{"formula": "SiH2I–I bond-breaking step SiH2I2* → SiH2I* + I* on Si-terminated Mo3Si(110) with 3.7 N(CH3)2 nm⁻² preadsorbed", "case": "lateral cell area: 1.35 nm²", "xc": "rev-vdW-DF2", "remark": "the layer rearranges into a higher form than its reference, and a lower one may exist; the search may have missed a lower arrangement of the layer", "stretched Si-I bond length in the TS geometry (bond breaking) [angstrom]": 3.11, "abs(ν_imag) at the TS, rigid slab [cm⁻¹]": 32, "net adsorbate charge at the transition state from Bader analysis [e]": -0.72, "ZPE difference between transition state and initial state [eV]": -0.01}
{"formula": "a single Rh adatom at a B step (with a triangular microfacet) of Ag(111)", "xc": "r2SCAN+rVV10", "remark": "the adatom is metastable, as it's lower once it enters or rearranges the surface", "adatom energy at the step bottom relative to the terrace [eV]": -0.921}
{"formula": "the aqueous oxidation of the Si-C bond of Si(OH)2F-CH3 (a cluster model of a low-k organosilicate) by H2O2", "case": "3 further explicit waters, etchant at 1 mol/L, multistep oxidation", "xc": "PBE0-D3(BJ)/SMD//B3LYP-D4", "remark": "this method missed its lab check", "free energy of activation ΔG_act (25 °C, max. rise from reactants or any prior minimum) [kJ mol⁻¹]": 142.1, "log10 of the reaction rate per bond in 1/s from the Eyring equation at 25 °C with 1 M etchant": -12.1}
{"formula": "elementary step WF6(ads) + H(ads) → WF5(ads) + HF(ads) on tetragonal WSi2(112) (Si termination) precovered with 7.2 H nm⁻²", "case": "lateral cell area: 1.24 nm²", "xc": "harmonic transition-state theory on r2SCAN+rVV10//rev-vdW-DF2", "remark": "the same calculation in rev-vdW-DF2 missed its lab check on clean surfaces' barriers; the layer rearranges into a higher form than its reference, and a lower one may exist; only an estimate, as no saddle converged; may be too fast, as any rise to the separated fragments isn't counted", "common logarithm of the rate constant of the forward reaction in s⁻¹ per site, at 200 °C and unit coverages": -15.2, "common logarithm of the rate constant of the forward reaction in s⁻¹ per site, at 300 °C and unit coverages": -9.9, "common logarithm of the rate constant of the forward reaction in s⁻¹ per site, at 400 °C and unit coverages": -6.1}
{"formula": "gallium nitride", "case": "nitrogen monovacancy paired with calcium replacing gallium (V_N–Ca_Ga), charge +1, spin 1/2, about Cs symmetry, nucleus: Ga with 4 N at 1.92 to 1.99 Å, 5.31 Å from the atom with the most spin, mean of 2 alike", "xc": "r2SCAN on HSE06 geometries", "⁶⁹Ga quadrupolar coupling constant C_Q [MHz]": 17.4, "Voronoi spin population of the atom [electrons]": 0.004}
{"formula": "CH3CH2I adsorbed on the (111) face of rhodium with an existing adlayer of 1.9 EtCp/nm²", "case": "lateral cell area: 1.57 nm²", "xc": "rev-vdW-DF2", "net Bader charge of the adsorbate [e]": 0.13, "Δφ on adsorption [eV]": -0.17, "maximum harmonic vibrational wavenumber of the adsorbate [cm⁻¹]": 3032}
{"formula": "gas-phase dissociative ionization e⁻ + SeMe(NiPr2) → Se(NiPr2) + CH3⁺ + 2 e⁻", "xc": "ωB97M-V//ωB97X-D3(BJ)", "remark": "not checked against measurements", "0 K thermochemical limit for the reaction [eV]": 11.87}
{"formula": "aqueous conversion of [In(C3H4N2)2(OH)(H2O)3]²⁺ (octahedral, singlet, ligand bound by 2 ring N, protonated at ring N ×2) to [In(C3H4N2)2(OH)(H2O)2]²⁺ (trigonal bipyramidal, singlet, ligand bound by 2 ring N, protonated at ring N ×2)", "case": "balanced by liquid water; ligand, in any protonation state: pyrazole", "xc": "r2SCAN-D4/SMD//B3LYP-D4 with no outer waters", "remark": "not checked against measurements", "standard Gibbs free energy change at 25 °C [kJ mol⁻¹]": 26.4}